Simulation summary

## magnesium orthotellurate [R3, rhombohedral]
r2SCAN results
bulk modulus: 151 GPa

## wurtzite BeSe [P63mc]
r2SCAN results
bulk modulus: 79 GPa
lab value: BeSe (F-43m): bulk modulus 92.2 GPa